Computed values

Task: estimate the DFT-LDA result for Cs substituting for Ba (next to 6 Ba, 3 Pt and 4 Si) in Ba2PtSi in Amm2 (1 in 16).
Answer: density of states within about 0.4 eV of the Fermi energy 0.596 states/eV per atom

Q: What does DFT (PBEsol) give for a neutral Ba monovacancy (V_Ba) in cubic Ba6HfO8 in Fm-3m (30-atom supercell) (remark: doubtful: the moment doesn't fit the electron count, so bands are partly filled on this k-mesh)?
A: The cell spin magnetic moment is 1.732 Bohr magnetons and the largest atomic spin magnetic moment is 0.219 Bohr magnetons.